Calculated properties

DFT (PBE) run on OsGaAl in Fdd2, #43 finished: net magnetization = 0.00 Bohr magnetons per atom
DFT (PBE) run on K₂NaInSb₂ in Ibam, #72 finished: net magnetization = 0.00 Bohr magnetons per atom
r2SCAN+rVV10 run on CsPdIO₅ in Imma, #74 finished: net magnetization = 0.00 Bohr magnetons per atom
r2SCAN+rVV10 run on Cs2VF6 in P63mc (remark: the magnetic order is undecided) finished: net magnetization = 0.11 Bohr magnetons per atom
r2SCAN meta-GGA run on ZrNi₄Sb in F4̄3m, #216 finished: net magnetization = 0.18 Bohr magnetons per atom
r2SCAN meta-GGA run on LiGaVO₄ in C2, #5 finished: net magnetization = 0.00 Bohr magnetons per atom
DFT (PBE) run on manganese germanium diarsenide in I4̄2d, #122 finished: net magnetization = 0.00 Bohr magnetons per atom
DFT (PBE) run on MoNi7 in Fm-3m finished: net magnetization = 0.21 Bohr magnetons per atom
r2SCAN+rVV10 run on K₂CuCl₃F in Amm2, #38 finished: net magnetization = 0.00 Bohr magnetons per atom
r2SCAN+U run on sodium ferrate(V) in C2/m, #12 (remark: the magnetic order is undecided) finished: net magnetization = 0.41 Bohr magnetons per atom
DFT (PBE) run on LuSbO3 in R-3 finished: net magnetization = 0.00 Bohr magnetons per atom
r2SCAN meta-GGA run on Ba₄Fe₃ZrO₁₂ in P4/mmm, #123 finished: net magnetization = 0.60 Bohr magnetons per atom
r2SCAN meta-GGA run on NaHgAs in P6₃/mmc, #194 finished: net magnetization = 0.00 Bohr magnetons per atom
r2SCAN meta-GGA run on RbCuNiF₆ in Imma, #74 finished: net magnetization = 0.00 Bohr magnetons per atom
DFT (PBE) run on AgAlSiS₄ in Pc, #7 finished: net magnetization = 0.00 Bohr magnetons per atom
r2SCAN meta-GGA run on Ca₂MgMn₂As₂O₂ in R3̄m, #166 finished: net magnetization = 0.00 Bohr magnetons per atom